DFT results

Formula & Symmetry & System & Functional & Result \\
\hline
TaPtAl & Imma & - & HSEsol & lowest optical phonon frequency at Γ (imaginary shown as negative) 62.92 1/cm \\
GaB$_2$P$_3$ & P3m1 & under biaxial strain of +0.8% in the (0001) plane & PET-MAD-S 1.6 (machine-learned potential) & volume 14.4 Å³/atom \\
Mg$_4$NiGa & I422 & - & AM05 & volume 18.1 Å³/atom \\
InNiSn & F$\bar{4}$3m & - & PBEsol+DMFT & largest long-lived d-shell local moment in the paramagnetic state 0.032 μB; max. instantaneous d moment 0.943 μB; quasiparticle mass enhancement 1/Z 1.107 \\